First-principles data

Q: What does r2SCAN+rVV10 on r2SCAN geometries give for one impact of a neutral 25 eV Ar atom on fluorinated (-111) facet of m-HfO2 carrying 18.3 F per nm² (incident at 55° from the normal, on a line that passes 1.61 Å from F 1.2 Å above the top and 1.79 Å from F 0.3 Å above the top, slab at 0 K) (remark: not checked against measurements; one trajectory, not a mean; too near zero to tell its sign)?
A: The E(relaxed slab) + E(departed species at rest) − E(initial slab) − E(free projectile) is 0.02 eV.